Simulation summary

HgCd2Sn2Te5 (Imm2) / r2SCAN+SOC (remark: doubtful) / density of states within about 0.2 eV of the Fermi energy: 0.251 states/eV per atom
Rb₂TlTaSe₄ (rubidium thallium tantalum selenide) (I4̄2m) / DFT (LDA) / reciprocal of the direction-averaged inverse hole effective mass: 0.909 m_e